Computed values

Compound	Symmetry	Method	Result
monoclinic GdDyBr6	C2	r²SCAN+rVV10	volume 35 Å³/atom
rhombohedral MgNiGa4O8	R3m	r²SCAN+U	net moment 0.0 μB/atom
triclinic Tl2Te3O7	P-1	DFT-r2SCAN	distance to the next valence band 0.01 eV
monoclinic BaBi2Mo4O16	C2/c	DFT-r2SCAN	energy above hull 0.0 meV/atom; cohesive energy 5.38 eV/atom; density 5.93 g/cm³; formation energy with spin-orbit coupling -2.094 eV/atom
triclinic Li6V2OF11	P1	r²SCAN+U	energy above hull 11 meV/atom; density 3.13 g/cm³
SrAg2CoF8	P1	r²SCAN+U	gap slope with pressure -12.5 meV/GPa; theoretical gap slope with log volume 0.75 eV; theoretical least direct gap slope with log volume 0.78 eV; log moment slope with log volume 0.06; hydrostatic bulk modulus 60.0 GPa
orthorhombic ScRhAl2	Cmcm	DFT-r2SCAN	resistivity times mean free path along worst axis 13.4 ×10⁻¹⁶ Ω m²
monoclinic TlFeS2	C2/m	DFT-r2SCAN	energy of formation -0.6 eV/atom
cubic ScMgRhCu	F-43m	DFT-r2SCAN	reflectance (450 nm) 42 %; reflectance (550 nm) 42 %; reflectance (633 nm) 58 %; reflectance (650 nm) 61 %
tetragonal Ta4SiB	P4/mcc	DFT-r2SCAN	theoretical band gap with spin-orbit coupling 0.00 eV
orthorhombic FeRh2Pt	Pmm2	DFT-r2SCAN	states at the Fermi level 1.13 per eV per atom
tetragonal V2PtGa	P4/mmm	DFT-r2SCAN	largest spin moment within a sphere 1.49 μB; mean spin splitting in the top 1 eV of filled states 0.189 eV; mean spin splitting in the bottom 1 eV of empty states 0.23 eV; largest spin polarisation of a current 6 %; best other order less best altermagnet 3.8 meV per magnetic atom
CaFe2O4	Fd-3m	r²SCAN+U	electron density of states mass 18 m_e; effective density of conduction states at 300 K 2e+21 per cm³; distance to the next conduction band of its spin 0.00 eV; hole mass 7.4 m_e; hole density of states mass 12 m_e; effective density of valence states at 300 K 9.9e+20 per cm³
orthorhombic Zn2PaPuO8	Cmmm	DFT-HSE06	theoretical least direct gap 2.26 eV
monoclinic Ti3Co4As4	Pm	DFT-r2SCAN	resistivity times mean free path along worst axis 146 ×10⁻¹⁶ Ω m²
monoclinic La2Al2Ge2C	C2/m	DFT-HSE06	theoretical band gap 0.0 eV